CaMgO2 in P4/mmm, tetragonal
functional: mBJ
calculated energy band gap: 5.40 eV